r2SCAN ΔSCF gives fluorine replacing oxygen (F_O) in monoclinic HfO₂ (charge -1, on the O site with 3 Hf at 2.04 to 2.14 Å, atom: Hf with 6 O at 2.07 to 2.28 Å and 1 F at 2.24 Å, 2.2 Å from the defect) (remark: such values missed their lab check, which had only other elements; the frozen core may make Hf's shifts 10 to 20% too large) a Hf 4f BE shift due to initial-state effects, relative to the perfect lattice of -0.78 eV.
PBEsol ΔSCF on HSE06 geometries gives a Hf atom (bonded to 6 O at 2.10 to 2.52 Å and 1 Hf at 3.81 Å; 1.9 Å from the defect's centre; 1.4 Å into the monoclinic HfO2 from the interface) at an O vacancy (charge -1; spin moment 1 μB; 1.5 Å into the monoclinic HfO2 from the interface) in a stack of monoclinic HfO2(001) on amorphous SiO2 (remark: atoms' shifts narrowly missed their lab check; one small model of the interface; the frozen core made Hf's shifts 21% too large in test molecules) an initial-state term of ΔEB(Hf 4f) relative to the mean EB inside defect-free monoclinic HfO₂ of -0.25 eV and a final-state component of the Hf 4f CLS vs. the mean line in the interior of pristine m-HfO₂ of -0.74 eV.
PBEsol ΔSCF on HSE06 geometries gives a Hf atom (bonded to 7 O at 2.05 to 2.37 Å; 2.9 Å from the defect's centre; 3.1 Å into the amorphous HfO2 from the interface) at an O vacancy (charge +1; spin moment 1 μB; 1.7 Å into the amorphous HfO2 from the interface) in a stack of amorphous HfO₂ on an amorphous Al₂O₃ substrate (remark: atoms' shifts narrowly missed their lab check; one small model of the interface; includes a wider rearrangement of the stack; the carrier is trapped on other atoms nearby; the frozen core made Hf's shifts 21% too large in test molecules) an initial-state contribution to the Hf 4f core-level shift relative to the mean line position inside defect-free amorphous HfO₂ of 0.42 eV.